DFT results

r2SCAN+rVV10 run on (11-2) monoclinic HgReCl6 surface in C2 (remark: may be polar) finished: specific surface energy = 0.26 J m-2
r2SCAN run on (10-2) monoclinic Nd2NiPtO6 surface in P21/c finished: specific surface energy = 1.62 J m-2
r2SCAN+U run on (11-21) hexagonal LuCuO3 surface in P6122 (remark: may be polar) finished: specific surface energy = 1.15 J m-2
r2SCAN run on (211) cubic Ra2Ge surface in Fm-3m finished: specific surface energy = 0.46 J m-2
r2SCAN+rVV10 run on (01-1) triclinic CdBr2Cl3 surface in P-1 finished: specific surface energy = 0.21 J m-2
r2SCAN run on (21-30) hexagonal Y3SiN4F surface in P63mc finished: specific surface energy = 1.44 J m-2
r2SCAN run on Cr4TcMn5H10 in P4/m, (100) surface finished: specific surface energy = 1.39 J m-2
r2SCAN+rVV10 run on (010) monoclinic Bi2FeMoO7 surface in Cc finished: specific surface energy = 0.94 J m-2
r2SCAN run on (111) cubic Rh2VIn surface in Fm-3m finished: specific surface energy = 1.85 J m-2
r2SCAN+rVV10 run on (100) orthorhombic NaHgBi surface in Pnma (remark: perhaps lowered by a distortion) finished: specific surface energy = 0.31 J m-2
r2SCAN+D4 run on chalcopyrite ZnGeSb2 in I-42d, (213) surface (remark: may be polar) finished: specific surface energy = 0.74 J m-2
r2SCAN run on (001) orthorhombic WFeB surface in Pnma finished: specific surface energy = 3.25 J m-2
r2SCAN run on (0001) rhombohedral Fr2CsAu3Bi2 surface in R-3m finished: specific surface energy = 0.11 J m-2
r2SCAN run on monoclinic Cu2GeS3 in Cc, (13-1) surface (remark: may be polar) finished: specific surface energy = 0.46 J m-2
r2SCAN run on (100) orthorhombic NaLi6La4V8O24 surface in Pmm2 finished: specific surface energy = 1.11 J m-2
r2SCAN run on BaTcO3 in Pm-3m, (211) surface finished: specific surface energy = 1.49 J m-2
r2SCAN run on (10-11) hexagonal Zr5Pb3O surface in P63/mcm finished: specific surface energy = 1.27 J m-2
r2SCAN+rVV10 run on (0001) 1T-SnSe2 surface in P-3m1 finished: specific surface energy = 0.14 J m-2
r2SCAN run on (101) orthorhombic Li2PtO2 surface in Immm finished: specific surface energy = 0.65 J m-2
r2SCAN+rVV10 run on (01-15) trigonal Cu3ZnTe4 surface in P3m1 finished: specific surface energy = 0.44 J m-2
r2SCAN run on (105) tetragonal Mn3Cu2 surface in I4/mmm finished: specific surface energy = 1.76 J m-2
r2SCAN run on (001) tetragonal MgHgZn2S4 surface in I-4 finished: specific surface energy = 0.51 J m-2
r2SCAN run on Ni2Cu3 in P-3m1, (01-11) surface finished: specific surface energy = 1.87 J m-2
r2SCAN run on (331) cubic Mn2WGa surface in Fm-3m finished: specific surface energy = 1.94 J m-2
r2SCAN run on (113) tetragonal Fe4Rh3Ir9 surface in P4/mmm finished: specific surface energy = 3.00 J m-2
r2SCAN run on (100) antifluorite Ir2P surface finished: specific surface energy = 1.99 J m-2
r2SCAN+rVV10 run on Cr2Se2S in P-1, (111) surface finished: specific surface energy = 0.89 J m-2
r2SCAN run on Nb6BiSb in Pm-3, (201) surface finished: specific surface energy = 2.01 J m-2
r2SCAN run on (001) tetragonal ThMn2B2 surface in I4/mmm finished: specific surface energy = 2.09 J m-2
r2SCAN run on TaWNi6 in Pmm2, (100) surface, no spin finished: specific surface energy = 2.58 J m-2
r2SCAN run on (10-14) rhombohedral Ni8Be3AlSi4 surface in R3, nonmagnetic calculation finished: specific surface energy = 2.21 J m-2
r2SCAN run on (110) D03 Ta3W surface finished: specific surface energy = 2.79 J m-2